Computed values

Calculations on an additional S atom in a-Ti37Al27C36 (in one cell, at the highest saddle of the easiest endless path, with nearby atoms Al 2.23, Al 2.33, Al 2.36, Ti 2.39, Ti 2.66 Å away, without zero-point energy) with PBEsol on rescaled r2SCAN geometries (remark: not checked against measurements; the glass itself settled at a site, which makes this unsure; a most stable site has a host atom moved to another place, and a lower one may have been missed; for H in metallic glasses such barriers are mostly above the measured ones; a learned potential made the glass) yield an activation energy of diffusion of 1.95 eV.